Calculated properties

| formula | symmetry | method | result | measured |
|---|---|---|---|---|
| AsI3 | P-31m | r2SCAN + spin-orbit coupling | r2SCAN-calculated gap including spin-orbit effects 1.75 eV | AsI3 (R-3): band gap = 2.08 eV (293 K, indirect, optical absorption) |
| NaHF2 | Pnnm | r²SCAN | shortest H–F bond length 1.14 Å; shortest Na–F bond length 2.30 Å | - |